First-principles data

When Ta(HN(CH3)2)(N(CH3)2)4N adsorbed on N-terminated ε-TaN(10-11) is calculated with optB88-vdW//rev-vdW-DF2 (remark: the same calculation in rev-vdW-DF2 missed its lab check; some starts fell apart, so it may be short-lived), the formation energy referenced to solid Ta and gas-phase CH4, NH3 and H2 is 4.03 eV.

We ran CCSD(T)//ωB97X-D3(BJ) on the electron-induced heterolytic cleavage CHFClBr → CHFBr⁺ + Cl⁻ in the gas phase (remark: not checked against measurements) and found that its thermochemical threshold at 0 K is 8.19 eV.

We ran r²SCAN+rVV10 on pyridine adsorbed on bare AlN(10-10) (adsorbed as the whole molecule, 1.08 per square nanometre) and found that its closest bonding distance of adsorbate N to surface Al is 2.02 Å and its largest-magnitude change in C-N bond length on adsorption (signed) is 0.014 Å.

When the coherent twin interface on the (111) plane in cubic AlAs in F-43m (periodic rotation twins 34 Å apart, stretched 3% perpendicular to the twin plane, work against the corresponding constant stress counted) is calculated with r²SCAN (remark: not checked against measurements; a shift away from the gap comes only from the repetition), the computed narrowing of the energy gap Eg is -0.042 eV, the valence band maximum relative to that of the perfect crystal is 0.010 eV and the ΔEc relative to the perfect crystal (positive = higher in energy) is 0.052 eV.

We ran rev-vdW-DF2 on bcc V (remark: has imaginary modes) and found that its shortest V-V interatomic distance is 2.577 Å.

When Au on S's site in free-standing monolayer 2H-WS2 is calculated with rev-vdW-DF2 (remark: not checked against measurements), the formation energy when neutral (from fcc Au and α-S) is 3.69 eV.

When a single Cu atom adsorbed on a pseudomorphic Nb bilayer on Mo(110) is calculated with r²SCAN+rVV10 (remark: not checked against measurements; the added element's arrangement is assumed), the lowest hopping diffusion barrier is 0.243 eV.

We ran r²SCAN on Ir self-diffusion along the Σ5 (001) twist grain boundary in fcc Ir (remark: this method missed its lab check) and found that its v_Ir migration energy, [310] direction is 1.15 eV and its v_Ir migration energy, [-130] direction is 1.15 eV.

We ran r²SCAN on the lithium–oxygen complex (Li_{i}–O_{i}) in diamond cubic Si in Fd-3m (charge +1, Cs symmetry, atom: the defect's Li, with 1 O and 10 Si as neighbours) and found that its largest principal self-force constant with all other atoms frozen is 6.60 eV/Å², its on-site IFC (intermediate axis, other atoms fixed) is 3.30 eV/Å² and its on-site IFC (softest axis, other atoms fixed) is 3.28 eV/Å².

When gaseous WO(OMe)⁺ (triplet, cation of: methoxooxotungsten) is calculated with ωB97X-D3(BJ) (remark: a ground state's spin is unsure), the Hirshfeld charge of the tungsten atom is 1.09 e, the charge from Hirshfeld population analysis on the lone O bound to the central W is -0.20 e, the Hirshfeld charge on the methoxy ligand is 0.12 e, the unpaired spin population on tungsten from Hirshfeld analysis is 1.92, the Hirshfeld spin population on the terminal O atom bonded to the central W is 0.00 and the Hirshfeld spin pop. on OMe is 0.08.

We ran CCSD(T)//ωB97X-D3(BJ) on the gas-phase dissociation PH2(OMe) → PH2 + OCH3 (remark: not checked against measurements) and found that its BDE at 0 K is 3.38 eV.

We ran ωB97M-V//ωB97X-D3(BJ) on gaseous RuCpH(CO) (name: carbonyl(cyclopentadienyl)hydridoruthenium) and found that its Ru 4d weight in the excess-electron MO of the relaxed anion is 54 %, its C 2p weight in the excess-electron MO of the relaxed anion is 30 %, its Ru 5s weight in the excess-electron MO of the relaxed anion is 8 % and its r_rms of the extra electron's orbital in the relaxed anion is 1.8 Å.